First-principles data

B2 RuAl in Pm-3m by LAK => DOS near E_F (about ±0.4 eV) 0.692 states/eV per atom
(1 0 0) monoclinic TaNb4Ru5 surface in C2/m, 6.6 Å thick film by SevenNet-0 (machine-learned potential) => E_surf 1.66 J/m^2
monoclinic InGaP2 in Cm by DFT-HSE06 => calculated electronic band gap 1.20 eV; vs observed: Ga0.5In0.5P (alloy, F-43m): band gap = 1.9 eV (298 K, direct, random alloy (disordered Ga/In))
(11-20) hexagonal HCdOCl surface in P63mc, 3.7 Å thick film by DFT-PBEsol => E_surf 0.32 J/m^2
tetragonal Fe2CoNi in P4/mmm by EAM (force field) => single-crystal elastic constant C44 116.1 GPa
cubic Mg3Cd in Pm-3m by MACE-MPA-0 (machine-learned potential) => heat of formation -0.06 eV/atom; vs observed: Mg3Cd (P63/mmc): formation enthalpy = -22.6 kJ/mol (298 K)
triclinic Zn3Cd2HgS6 in P1 by PET-OMat-S (machine-learned potential) => heat of formation -0.64 eV/atom
tetragonal Fe2CuPdN in P4/mmm by DFT-PBE => average volume per atom 11.6 Å^3/atom
monoclinic Ba4SnPbO8 in P2/m by DFT-r2SCAN => calculated electronic band gap 1.64 eV
Ga5AlN6 in P31m by PBE+D3(BJ) (remark: doubtful: it includes the strain energy of another functional's geometry) => heat of formation -0.75 eV/atom
(0 0 1) orthorhombic Pd2Ni3 surface in Immm, 19.9 Å thick film by DFT-PBEsol => E_surf 1.93 J/m^2
MoTe2, 2D sheet by DFT-PBE => workfunction 4.53 eV
(11-20) trigonal AuCuSn2 surface in P-3m1, 8.5 Å thick film by SevenNet-0 (machine-learned potential) => E_surf 0.50 J/m^2
(0 1 0) orthorhombic FeCoB surface in Pbcm, 7.5 Å thick film by MACE-MPA-0 (machine-learned potential) => E_surf 3.24 J/m^2
monoclinic TaWMoAs2P in Cm by SevenNet-l3i5 (machine-learned potential) => average volume per atom 16.4 Å^3/atom
(1 1 0) B1 MgSe surface, 9.7 Å thick film by DFT-PBEsol => electron affinity 4.32 eV
hexagonal TiMoS4 in P-6m2, neutral native sulfur interstitial (S(i)), 24-atom cell, chemical potentials of the pure elements by PBE+D3(BJ) => energy of formation 1.60 eV
InGa2P2As in Imm2, (100) surface, 6.1 Å film by BLYP (remark: doubtful: it includes the strain energy of another functional's geometry) => E_surf 0.51 J/m^2
monoclinic Bi3SbTe6 in Pm, 2D sheet, 2-layer by rev-vdW-DF2 => valence band maximum below the vacuum level 5.19 eV
monoclinic Ta2Nb4CN2 in C2 by WC => DOS near E_F (about ±0.4 eV) 0.355 states/eV per atom
(11-20) rhombohedral InAlAsBi surface in R3m, 6.7 Å thick film by DFT-r2SCAN => valence band maximum below the vacuum level 4.86 eV
tetragonal TaNbRu2 in P4/mmm, zirconium-on-tantalum substitution (ZrTa), 1/8 substitution by DFT-r2SCAN (remark: doubtful: it includes the strain energy of another functional's geometry) => substitution energy -0.23 eV
(1 1 0) tetragonal MoFeCuMg surface in P4mm, 7.5 Å thick film by DFT-PBEsol => E_surf 1.66 J/m^2
triclinic Sn3Se2S4 in P-1, 2D sheet, 2-layer by r²SCAN+D3(BJ) => mean nearest-neighbour (NN) spacing 2.594 Å, out-of-plane distance between the outermost atoms 9.300 Å, average layer spacing d_avg 6.080 Å
TaNbN2 in Imm2 by DFT-PBE => heat of formation -1.17 eV/atom
GeBi2Te4, 2D sheet, at an in-plane biaxial strain of +1% by DFT-PBE (remark: doubtful) => valence band maximum below the vacuum level 5.23 eV
monoclinic PtPdSi in C2/m, gold-on-palladium substitution (AuPd), 1/8 substitution by PET-OMAD-S (machine-learned potential) (remark: doubtful) => substitution energy 1.27 eV
MoSSe, tantalum-on-molybdenum substitution (TaMo) in a sheet, 1/12 substitution by DFT-PBE => total spin moment m_s of the cell 0.983 μ_B, largest single-site spin moment (m_max) 0.092 μ_B
monoclinic Co2SbAsSe2 in P21 by DFT-PBEsol => lattice parameter a 5.808 Å, length of lattice vector b 5.811 Å, unit cell dimension c 5.817 Å, mass density 7.993 g/cm³, mean nearest-neighbour (NN) spacing 2.382 Å, cell angle beta (conventional cell) 91.01 deg
BaSrMg2, film with its surfaces parallel to the (010) planes, slab thickness of about 8 Å, indexed in the ordered cell, Ba atoms nearest the surface replaced with La by DFT-PBE => workfunction 2.51 eV
(0 0 1) monoclinic LiSbS2 surface in C2/c, 10.9 Å thick film by DFT-PBE (remark: doubtful: it includes the strain energy of another functional's geometry) => E_surf 0.21 J/m^2
(0 1 0) monoclinic InGaN2 surface in Cm, 6.7 Å thick film by vdW-DF2 (remark: doubtful: it includes the strain energy of another functional's geometry) => E_surf 1.36 J/m^2